Cu3Pd3In2SnSb in Pm
functional: MACE-MPA-0 (machine-learned potential)
volume per atom: 18.5 Å³ per atom

ordered Zn2MgIn0.5Ga0.5 in P-1
functional: DFT (PBEsol)
remark: doubtful: it relaxed to a cell whose proportions differ from the given one's by over 8%
volume per atom: 17.6 Å³ per atom

Ru2Rh2Co3 in R3m
functional: PET-OMat-S (machine-learned potential)
volume per atom: 12.9 Å³ per atom

Ta5Si in Cmmm
functional: DFT (PBEsol)
volume per atom: 16.9 Å³ per atom